Ti$_4$AuZnC$_2$(11-20) slab (P-6m2), 7.6 Å film
functional: DFT (PBEsol)
calculated band gap: 0.00 eV

Y$_3$NiIn$_3$Sn$_2$ (P-62m)
functional: DFT (PBEsol)
lowest optical phonon at the zone centre (negative if imaginary): 80.72 cm⁻¹

BaRhCu2 (R3m)
functional: r2SCAN+SOC
density of states within about 0.2 eV of the Fermi level: 0.469 states/eV per atom
mean Fermi velocity: 5.402 10⁵ m/s

Ba$_8$Sr$_6$Ir (R-3), La$_{Ba}$ defect (12-fold site), 1 in 16
functional: HSE06 hybrid DFT
density of states within about 0.4 eV of the Fermi level: 1.064 states/eV per atom

La$_6$IrCo (R-3), Pd$_{Co}$ defect, 1 in 4
functional: r2SCAN meta-GGA
substitution energy: -1.31 eV

CaRuFeSi$_2$ (I-4m2), Os$_{Fe}$ defect, 1 in 5
functional: DFT (PBEsol)
density of states within about 0.4 eV of the Fermi level: 0.703 states/eV per atom

BaZn$_2$(110) slab (Imma), 8.4 Å film
functional: HSE06 hybrid DFT
remark: doubtful: it includes the strain energy of another functional's geometry
surface energy: 0.58 J/m²

Cd$_2$HgS$_3$ (P3m1)
functional: DFT (PBEsol)
volume: 25.0 Å³ per atom

SrScIn(100) slab (P4/nmm), 4.9 Å film
functional: rMS-RPBEl
remark: doubtful: it includes the strain energy of another functional's geometry
surface energy: 0.77 J/m²

P (Amm2), Se substituting for P (site 4 of 4), 1 in 24
functional: r2SCAN+D3(BJ)
lattice constant a: 3.249 Å
lattice constant b: 9.853 Å
lattice constant c: 7.958 Å
mean distance from the doped site to its 3 nearest neighbours: 2.484 Å
change in volume per atom: 0.270 %

dimolybdenum carbide(11-20) slab (R-3m), 10.4 Å film
functional: r2SCAN meta-GGA
surface energy: 3.36 J/m²

ZrFeRhGa (F-43m)
functional: OFR2
remark: doubtful: it includes the strain energy of another functional's geometry
energy of formation: -0.56 eV per atom

Cd$_4$Hg$_2$S$_3$Se$_3$ (Pmm2), In$_{Cd}$ defect (site 4 of 4), 1 in 8
functional: HSE06 hybrid DFT
calculated widest gap near the Fermi level: 0.721 eV
calculated gap between filled and empty levels: 0.000 eV

Ba$_2$Ag$_4$Sn$_3$Bi (P-4m2), In$_{Sn}$ defect (4-fold site), 1 in 12
functional: DFT (PBEsol)
substitution energy: 0.17 eV

PbO (Pnma), sheet, 4 layers
functional: vdW-DF
mean electron mass: 0.27 electron masses

Cu3O2F2 (P21/c), (010) surface, 12.0 Å film
functional: MS-B86bl
ionization potential: 5.52 eV